crystal	symmetry	theory	result
Li5SiSb4	P4/m, no. 83	r2SCAN, from the optical spectrum	plasma frequency of the Drude term 7.12 eV
Ti7Cd3C4	R-3m, no. 166	r2SCAN	electron-phonon resistivity at 300 K 24.7 uOhm cm
Li2CuVS4	P222, no. 16	HSE06	theoretical E_g^dir 2.13 eV
ZnGa2SnN4	I-4, no. 82	HSE06	net magnetization 0.00 μB per atom